First-principles data

r2SCAN gives an ordered alloy with Ge on 1 of 8 Al sites in AlN (P63mc) (WZ structure, P3m1 Al7GeN8 cell, charge state q = 0, tension ∥ [0001], other σ_ij = 0) (remark: run without spin, though a magnetic state lies lower at the highest stress) a d(Ge–N) of the most stretched bond at tensile strain ε = 12.5% of 2.831 Å, a d(Ge–N) of the most stretched bond at tensile strain ε = 13.8% of 2.944 Å, a d(Ge–N) of the most stretched bond at tensile strain ε = 14.4% of 3.041 Å and a d(Ge–N) of the most stretched bond at tensile strain ε = 14.7% of 3.679 Å.